1. monoclinic ZrO2 (space group #14), La substitutional on Zr, charge +2, spin 3/2, about C1 symmetry, nucleus: Zr with 7 O at 2.01 to 2.35 Å, 7.51 Å from the atom with the most spin: HSE06 (remark: a lower, rearranged state exists; the isotropic part is numerically unsure by about 3 MHz; the isotropic part lacks core polarization) ⁹¹Zr Fermi contact term A_iso 5.07 MHz
2. HfZrO4 (space group #7), Rh substitutional on Hf, polar orthorhombic phase, Hf and Zr in alternate (001) planes, charge 0, spin 1/2, about C1 symmetry, nucleus: Zr with 7 O at 2.06 to 2.29 Å, 3.62 Å from the atom with the most spin: DD-PBE0 on HSE06 geometries (remark: hardly checked against measurements for such a metal; the isotropic part is numerically unsure by about 3 MHz; the isotropic part lacks core polarization) ⁹¹Zr Fermi contact term A_iso -12.9 MHz